Computed values

ωB97X-D3(BJ) predicts that gaseous AlMe2Et⁺ (doublet, cation of: ethyldimethylaluminium) has a shortest center-to-ligand Al-C distance of 1.915 Å, a longest centre–ligand distance r_max(Al–C) of 2.246 Å, a minimum bond angle θ(C–Al–C) of 106 deg and a widest angle at aluminum between two Al–C bonds of 148 deg.

ωB97X-D3(BJ) gives gaseous AlMe2(OtBu)⁻ (doublet, anion of: (tert-butoxo)dimethylaluminium) (remark: the ion is at best metastable) a shortest center-to-ligand Al-C distance of 2.000 Å, a longest centre–ligand distance r_max(Al–C) of 2.011 Å, an Al–O distance of 1.775 Å, a C–Al–C angle of 111 deg, a smallest angle between Al–C and Al–O bonds at the same Al atom of 106 deg and a ∠(C–Al–O)_max of 112 deg.